Computed values

When a Cd substitutional on Ga (Cd_Ga) (site 2 of 3) in cubic Ga7AlPt4 (P-43m) (site fraction 1/28) is calculated with PET-MAD-S 1.6 (machine-learned potential), the substitution energy E_sub is 0.6 eV.
We ran r²SCAN+rVV10 on an In substitutional on Sn (In_Sn) in trigonal SnSi5 (P3m1) (site fraction 1/4) (remark: doubtful: it includes the strain energy of another functional's geometry) and found that its substitution energy E_sub is 0.3 eV.
When Zr substituting for Hf in HfWCN (P3m1) (1 in 9) is calculated with PET-OMAD-S (machine-learned potential), the substitution energy E_sub is 0.0 eV.
When a Pd substitutional on Pt (Pd_Pt) in orthorhombic NiPtTi2Si2 (Pmn2_1) (site fraction 1/4) is calculated with r²SCAN, the substitution energy E_sub is 0.7 eV.
We ran rVV10 on P substituting for Te (site 3 of 8) in ZrMo3Te8 (Pm) (1 in 16) and found that its substitution energy E_sub is 0.4 eV.
When Mg substituting for In in InAl3O6 (R3) (1 in 4) is calculated with GGA-PBE, the substitution energy E_sub is -0.9 eV.
We ran r²SCAN+D3(BJ) on a Te substitutional on As (Te_As) (next to 4 Ga) in trigonal AlGa2As3 (P3m1) (site fraction 1/12) (remark: doubtful: it includes the strain energy of another functional's geometry) and found that its substitution energy E_sub is 1.2 eV.
We ran GGA-PBEsol on a Sr substitutional on Ca (Sr_Ca) in monoclinic CaSi2 (C2/m) (site fraction 1/12) and found that its substitution energy E_sub is 0.3 eV.
When Co substituting for Ni in NiTe2 (C2/m) (under -0.75% of biaxial strain in the (10-10) plane, 1 in 8) is calculated with rev-vdW-DF2, the substitution energy E_sub is 0.0 eV.
We ran GGA-PBE on a C substitutional on N (C_N) in trigonal MoTiN2 (P-3m1) (site fraction 1/18) (remark: doubtful: it includes the strain energy of another functional's geometry) and found that its substitution energy E_sub is 1.7 eV.
We ran PET-OMat-S (machine-learned potential) on a Ni substitutional on Al (Ni_Al) in cubic ZnAl3 (Pm-3m) (site fraction 1/24) and found that its substitution energy E_sub is -0.8 eV.
When an O substitutional on C (O_C) in alpha-Ta2C (P-3m1) (site fraction 1/9) is calculated with GGA-PBEsol, the substitution energy E_sub is -1.5 eV.
We ran rev-vdW-DF2 on a Mo substitutional on W (Mo_W) in hexagonal W2TiCN2 (P-6m2) (site fraction 1/8) (remark: doubtful: it includes the strain energy of another functional's geometry) and found that its substitution energy E_sub is -0.1 eV.
We ran GGA-PBE on a N substitutional on O (N_O) (site 4 of 4) in orthorhombic SnHfSi2O8 (Cmm2) (site fraction 1/16) and found that its substitution energy E_sub is 4.5 eV.
When an O substitutional on N (O_N) (next to 4 Ge) in rhombohedral SnGe5N8 (R-3m) (site fraction 1/16) is calculated with DFT-LDA, the substitution energy E_sub is -1.5 eV.
We ran PET-OMat-S (machine-learned potential) on Al substituting for Hf in HfAu2 (I4/mmm) (1 in 9) and found that its substitution energy E_sub is 0.6 eV.
We ran r²SCAN on a Te substitutional on P (Te_P) (next to 1 Mo, 4 Ta and 1 W) in orthorhombic MoWTa2P4 (Amm2) (site fraction 1/12) and found that its substitution energy E_sub is 3.2 eV.
When an Au substitutional on Mg (Au_Mg) (next to 4 In and 8 Mg) in tetragonal InAgMg6 (P4/mmm) (site fraction 1/24) is calculated with GGA-PBE, the substitution energy E_sub is -0.7 eV.
When Mg substituting for Li in NaLiNb2O6 (R3) (1 in 4) is calculated with GGA-PBEsol (remark: doubtful), the substitution energy E_sub is -0.2 eV.
When Bi substituting for Sb in Hf4CoIr3Sb4 (P-43m) (1 in 8) is calculated with rev-vdW-DF2 (remark: doubtful: it includes the strain energy of another functional's geometry), the substitution energy E_sub is 1.1 eV.
We ran GGA-PBE on an Al substitutional on Zn (Al_Zn) (site 1 of 2) in trigonal CdZnSe2 (P3m1) (site fraction 1/8) (remark: doubtful) and found that its substitution energy E_sub is 0.5 eV.
We ran MACE-MPA-0 (machine-learned potential) on a K substitutional on Ba (K_Ba) in rhombohedral PbBaSSe (R3m) (site fraction 1/7) and found that its substitution energy E_sub is 1.7 eV.
When a Mo substitutional on W (Mo_W) in orthorhombic WThB4 (Cmmm) (site fraction 1/4) is calculated with GGA-PBEsol, the substitution energy E_sub is -0.2 eV.
We ran SevenNet-l3i5 (machine-learned potential) on As substituting for O (site 4 of 6) in La3YO6 (P3m1) (1 in 18) and found that its substitution energy E_sub is 5.4 eV.